DFT results

compound & symmetry & system & theory & remark & result \\
\hline
Nb3W4Mo & I4/mmm & I4/mmm order with 50% unlike pairs & SCAN+rVV10 & - & near-Fermi-level density of states (DOS, window half-width ≈ 0.4 eV) 0.507 states/eV per atom \\
Ba₄Sn₂Sb₅ & P2/m & in the unit cell of Ba₄Sn₂Bi₅ & HISS & - & near-Fermi-level density of states (DOS, window half-width ≈ 0.4 eV) 0.338 states/eV per atom \\
CaLaPt₂Ni₆B₂ & P6/mmm & (0001) biaxial strain, ε∥ = +2%, ε⊥ = 0 & DFT-r2SCAN & - & near-Fermi-level density of states (DOS, window half-width ≈ 0.4 eV) 0.455 states/eV per atom; total energy per atom referenced to zero strain 12.11 meV/atom; average in-plane stress (σxx + σyy)/2 (tensile > 0) 6.883 GPa \\
ordered Hf₁.₅Zr₁.₅Ru₂Ir & P4/mmm & - & DFT-PBEsol & - & near-Fermi-level density of states (DOS, window half-width ≈ 0.4 eV) 0.584 states/eV per atom \\
Zr₈Ru₃Pd & P4/mmm & in the unit cell of Ti₈Ru₃Pd & HSE03 & - & near-Fermi-level density of states (DOS, window half-width ≈ 0.4 eV) 0.544 states/eV per atom \\
Ru₇Si₂O₁₂ & C2/c & - & DFT-PBEsol & doubtful: two programs disagree under PBEsol & near-Fermi-level density of states (DOS, window half-width ≈ 0.4 eV) 0.592 states/eV per atom \\
BaSrIrO₄ & Cmmm & - & WC & doubtful: the cells may be in different spin or electronic states, so their differences needn't come from the stated change & near-Fermi-level density of states (DOS, window half-width ≈ 0.4 eV) 0.468 states/eV per atom \\
SbGaNAs & Pmm2 & - & vdW-DF-cx & doubtful & near-Fermi-level density of states (DOS, window half-width ≈ 0.4 eV) 0.308 states/eV per atom \\
NbW2Mo8 & C2/m & - & DFT-HSE06 & - & near-Fermi-level density of states (DOS, window half-width ≈ 0.4 eV) 0.401 states/eV per atom \\
Pb₅Si₄C₃ & Pm & - & TM & - & near-Fermi-level density of states (DOS, window half-width ≈ 0.4 eV) 0.283 states/eV per atom \\
Nb6Mo5Co & Immm & - & DFT-r2SCAN & - & near-Fermi-level density of states (DOS, window half-width ≈ 0.4 eV) 0.638 states/eV per atom \\
Ti5NbIr6 & Immm & - & BLYP & - & near-Fermi-level density of states (DOS, window half-width ≈ 0.4 eV) 0.664 states/eV per atom \\
VNiSi & Pnma & - & DFT-r2SCAN & - & near-Fermi-level density of states (DOS, window half-width ≈ 0.4 eV) 0.724 states/eV per atom \\
MnFe15 & Pm-3m & - & AM05 & - & near-Fermi-level density of states (DOS, window half-width ≈ 0.4 eV) 1.009 states/eV per atom; near-EF spin polarization 37.34 %; maximum local spin moment 2.375 μB \\
ordered Hf₂NiAs₀.₇₅P₀.₂₅ & Cm & (001) in-plane biaxial strain of +1.5% & rev-vdW-DF2 & - & near-Fermi-level density of states (DOS, window half-width ≈ 0.4 eV) 0.680 states/eV per atom \\
ScAuSn & Pnma & - & DFT-HSE06 & - & near-Fermi-level density of states (DOS, window half-width ≈ 0.4 eV) 0.436 states/eV per atom \\